DFT results

According to r2SCAN on r2SCAN+rVV10 geometries, a free-standing (111) slab of polar orthorhombic (Pca21) Hf0.5Zr0.5O2 with 5 cation layers (P ∥ c, alternating Hf/Zr planes, ε_biaxial = -1.5%, clean) (remark: not checked against measurements; includes the effect of the field from its faces' net charge) has a surface excess energy per unit area, averaged over both sides and referenced to the equally strained crystal of 1.353 J/m² and an energy with respect to strain-free monoclinic bulk (P21/c) of 451.8 meV per cation. At the r2SCAN on r2SCAN+rVV10 geometries level, a free-standing (001) slab of polar orthorhombic (Pca21) ZrO2 with 4 cation layers (polar c axis, 2 O replaced by 2 F apiece on each surface per 27 Å² cell, faces labeled by the as-cut polarization) (remark: not checked against measurements; the film left that phase as it relaxed, and what it became depends on the search) shows a slab excess energy over the bulk crystal and isolated HF and H2O at 0 K, divided by the combined area of both faces of -1.585 J/m², an excess energy over the bulk monoclinic (P21/c) polymorph and free HF and H2O molecules at 0 K of -610.4 meV per cation and a vacuum level on the side the polarization points toward minus that on the opposite side of 0.00 eV. According to r2SCAN+rVV10, a free-standing (111) slab of polar orthorhombic (Pca21) HfO2 with 5 cation layers (polarization along c, NH3 adsorbed on both sides, 1 per side per 45 Å² surface cell) (remark: not checked against measurements; includes the effect of the field from its faces' net charge) has a slab energy in excess of the bulk crystal and free NH3 at 0 K, divided by the total area of both surfaces of 1.217 J/m², an excess energy over the bulk monoclinic (P21/c) polymorph and free NH3 molecules at 0 K of 386.0 meV per cation and an adsorption energy per NH3 relative to the bare film (negative if favorable) of -1.531 eV.